crystal	space group	case	theory	remark	result
amorphous In-Ga-Zn-O (In:Ga:Zn = 2:1:2)	-	Zn atom (bonded to 4 O; 3.67 Å from the defect) at interstitial H (charge -1; as H on metal; nearest metals Zn at 1.6 Å, In at 2.1 Å, Zn at 2.5 Å, Ga at 2.5 Å and Zn at 3.2 Å)	LAK on r2SCAN geometries	such values missed their lab check; a learned potential made the glass; usually not the lowest form at this charge; includes a lasting rearrangement of the glass	QCC C_Q for Zn-67 24.9 MHz
cleavage of the silicon–chlorine bond by aqueous F⁻ on a halogen-etched silicon surface modeled as a Si(SiH3)3–Cl cluster	-	no further explicit waters, etchant at 1 mol/L, direct path with no adduct	LC-ωPBE-D3(BJ)/SMD//B3LYP-D4	this method missed its lab check; the change with temperature is unreliable; rough, as its top isn't a saddle; with so few waters the separated reactants lie too high, so the etchant seems too reactive	base-10 logarithm of the per-bond Eyring rate in s⁻¹ at 80 °C and an etchant concentration of 1 mol L⁻¹ 8.4
F_O in amorphous In-Ga-Zn-O (In:Ga:Zn = 1:2:1)	-	-	HSE06 (relaxed in HSE06)	a learned potential made the glass; not checked against measurements; the sites that gave a value needn't be typical	SD over sites of the energy of incorporation from ½F2 into an existing oxygen vacancy (charge 0 before, +1 after, Fermi level at the conduction band edge) 0.42 eV; SD over sites of the energy of incorporation from ½F2 into an existing oxygen vacancy (charge +2 before, +1 after, Fermi level at the conduction band edge) 0.44 eV
ZnO (zinc oxide)	-	Si-vacancy pair (Si_Zn–V_Zn), charge +2, spin 1, about Cs symmetry, nucleus: Zn with 4 O at 1.94 to 2.00 Å, 2.0 Å from the atom with the most spin, mean of 2 alike, the higher in isotropic coupling's size of 2 such	r2SCAN on HSE06 geometries	-	eQV_zz/h (⁶⁷Zn) 13.4 MHz; local spin population from Voronoi analysis 0.015 electrons
3R-molybdenum disulfide	-	substitutional Fe impurity at the Mo site	r2SCAN+rVV10 with HSE06 band edges	less sure for a partly filled d or f shell; a charge may not be stable; this method missed its lab check	charge-state transition level (2-/-) referenced to the VBM 1.15 eV; charge-state transition level (2-/-) under the CBM 0.28 eV
the reaction MoO2Br2* → MoOBr2* + O* on Mo(110) precovered with 7.1 NH per nm²	-	1.12 nm² cell	rev-vdW-DF2	this method missed its lab check on clean surfaces' barriers; the layer has a lower arrangement that the search missed; the layer rearranges into a higher form than its reference, and a lower one may exist; the search may have missed a lower arrangement of the layer	E_TS relative to the gas-phase reactant -4.37 eV; change in transition-state energy from the clean surface, with both energies relative to the gas 0.71 eV
antipolar orthorhombic HfO2 (space group Pbca) with substitutional tin at 3.12% of cation sites and charge-uncompensated vacancies at 3.12% of O sites	-	stress-free, one quasi-random Hf31SnO62 cell	DFT (PBEsol)	not checked against measurements	total energy difference with respect to the polar Pca2_1 polymorph -7.5 meV per formula unit
isolated Mo atom adsorbed on Ir(111) covered by two pseudomorphic Pt overlayers	-	-	r2SCAN+rVV10	this method missed its lab check on metal adatoms; functionals disagree on its spin; the added element's arrangement is assumed	E_ads (vs. isolated atom, negative = bound) -3.898 eV
gas-phase dissociation AlMe2(OiPr) → AlMe2 + OiPr	-	-	B2GP-PLYP-D3(BJ)//ωB97X-D3(BJ)	not checked against measurements	bond dissociation energy at 0 K 5.11 eV
amorphous In-Ga-Zn-O (In:Ga:Zn = 2:2:1)	-	O atom (bonded to 3 Ga; 2.53 Å from the defect) at interstitial H (charge -1; as H on metal; nearest metals In at 2.0 Å, Ga at 2.1 Å, In at 2.2 Å, Ga at 2.6 Å and Ga at 3.0 Å)	HSE06 on r2SCAN geometries	such values missed their lab check; a learned potential made the glass; usually not the lowest form at this charge	¹⁷O quadrupolar coupling constant C_Q 6.47 MHz
gas-phase dissociative electron attachment e⁻ + Sb(vinyl) → Sb⁻ + C2H3	-	-	B2GP-PLYP-D3(BJ)//ωB97X-D3(BJ)	not checked against measurements	thermochemical onset at 0 K 1.51 eV
fluorosilicate glass (SiOF) with 7% F (modelled as Si36F8O68)	-	reaction Si-F + H2 → Si-H + HF of one molecule with one Si-F bond, at one 1.58 Å bond picked as typical, with the attacked Si bonded to F at 1.58, O at 1.61, O at 1.61 and O at 1.61 Å, and the leaving F to 1 Si, in the product	r2SCAN+rVV10	the glass is a bond-switching model	distance between the attacked Si and the attacking H of the molecule 1.46 Å
LiNbO3 (lithium niobate)	R3c	LiNbO3-type structure, in uniaxial strain normal to (0001), lateral lattice held	DFT (PBEsol)	past the first instability in r2SCAN	true stress σ at a tensile strain of 12% 20.6 GPa; true stress σ at a tensile strain of 15% 23.5 GPa; true stress σ at a tensile strain of 16.5% 24.4 GPa; true stress σ at a tensile strain of 18% 24.2 GPa; true stress σ at a tensile strain of 19.5% 23.9 GPa; true stress σ at a tensile strain of 21% 23.5 GPa
RhSe2 (rhodium diselenide)	Pnma	r2SCAN structure, axes b < c < a	r2SCAN meta-GGA	it has a gap, or nearly one, in some functional, so may be no metal	specific Sharvin conductance, (001) plane 0.0543 ×10¹⁵ S/m²; specific Sharvin conductance, (100) plane 0.0582 ×10¹⁵ S/m²; specific Sharvin conductance, (010) plane 0.0475 ×10¹⁵ S/m²; specific Sharvin conductance, (110) plane 0.0477 ×10¹⁵ S/m²; specific Sharvin conductance, (101) plane 0.0548 ×10¹⁵ S/m²; specific Sharvin conductance, (011) plane 0.0469 ×10¹⁵ S/m²
adsorbate-free Co (0001) facet	-	Cl atom (bonded to 3 Co of the surface; one of 3 alike) of reacted Si2Cl6 (split into Cl3Si2 (on Co) and 3 × Cl (on Co)), coverage 1.19 per nm²	RPBE ΔSCF on r2SCAN+rVV10 geometries	its lab check passed, but had no case like this; other products may be lower	Cl 2p3/2 BE (vs. E_F, one-point calibration to experiment) 198.52 eV
fcc Rh(111) with one adsorbed F atom per cell	-	100 Å² surface cell	r2SCAN meta-GGA	not checked against measurements	fraction of reflected electrons with conserved in-plane wavevector 0.76; fraction of electrons undergoing interband reflection 0.37
bare Ru(0001)	-	tetrakis(dimethylamido)hafnium adsorbed on a full inhibitor layer of pyridine (bound by pyridine → pyridine*; 2.5 per nm²), 1.57 nm² cell	rev-vdW-DF2//r2SCAN+rVV10	not checked against measurements	non-dissociative adsorption energy (negative if bound) -0.77 eV
sixth intermediate in the aqueous cleavage of the Si-N bond of Si(NH2)3-NH2 (a cluster model of silicon nitride) by HF with H3O⁺	-	3 further explicit waters, etchant at 1 mol/L, its parts already together, associative path; at this point: adduct	B3LYP-D4/C-PCM	-	Si-N bond distance (bond to the leaving group) 1.951 Å
low-density amorphous InGaZnO4 (4.75 g/cm³)	-	O atom (bonded to 2 In and 1 Ga; 3.77 Å from the defect) at an O vacancy holding one H (charge -1; as H on metal; the missing O was bonded to 2 In and 1 Zn; nearest metals Zn at 1.8 Å, In at 2.3 Å, In at 2.3 Å, Ga at 3.2 Å and Ga at 3.7 Å)	r2SCAN meta-GGA	not checked against measurements; a learned potential made the glass; metals trap two of the electrons, and in HSE06 such forms are almost never as stable as charge +1; without the cell's charged background, about 0.2 eV higher per unit of positive charge; with the core hole its sign may differ	initial-state oxygen 1s core-electron binding energy minus its mean value in the film without defects -0.09 eV; defect-induced initial-state shift in the O 1s binding energy of the same atom -0.12 eV
4H-SiC/SiO2 heterostructure formed on the polar faces	-	Si atom (bonded to 1 O at 1.64 Å and 3 C at 1.88 to 1.90 Å; 4.1 Å from the defect's centre; 0.7 Å into the 4H-SiC from the interface at the Si face (0001) of 4H-SiC) at interstitial H (charge +1; 4.5 Å into the 4H-SiC from the interface at the Si face (0001) of 4H-SiC) in a stack	r2SCAN ΔSCF on HSE06 geometries	atoms' shifts narrowly missed their lab check; one small model of the interface; the frozen core made Si's shifts 12% too large in test molecules	Si 2p BE shift (reference: mean peak position inside defect-free 4H-SiC) 0.90 eV
the gas-phase reaction ZnMe(StBu) → ZnMe(SH) + Me2C=CH2	-	-	PBE0-D3(BJ)	not checked against measurements	single-step barrier height in enthalpy at 298 K 218.8 kJ mol⁻¹; entropy change from reactants to transition state at 298 K and 1 bar, one step 24 J/(mol K)
Si (silicon)	-	Zn–vacancy pair (Zn_Si–V_Si), charge -1, spin 1/2, about Cs symmetry, nucleus: Si with 4 Si at 2.35 to 2.36 Å, 8.74 Å from the atom with the most spin, mean of 2 alike	HSE06 hybrid DFT	the isotropic part lacks core polarization	²⁹Si A-tensor principal component of least magnitude -8.76 MHz; ²⁹Si A-tensor principal component of second-largest magnitude -9.05 MHz; largest-magnitude principal value of the ²⁹Si hyperfine tensor -16.9 MHz
surface-hydroxylated bixbyite-structured Y2O3(111) bearing 3.1 bridge-bonded OH per nm²	-	S atom (in C2H5S; bonded to C, and to 3 Y of the surface) of the adsorbed product of the step OH* + EtSH → SEt* + H2O, coverage 0.52 per nm²	HSE06 ΔSCF on r2SCAN+rVV10 geometries	its lab check passed, but had no case like this; the product may have lower forms	E_B(S 2p3/2) (adsorbate-free surface E_vac = 0, calibrated to one experimental line) 165.71 eV
single Mo atom on freestanding 1H-phase WSe2 monolayer with two Se vacancies on opposite faces at nearest sites	-	-	rev-vdW-DF2 on r2SCAN+rVV10 geometries	not checked against measurements; assumes that the spin changes freely; leaving the opening costs more	through-sheet diffusion barrier from where the atom lands 2.06 eV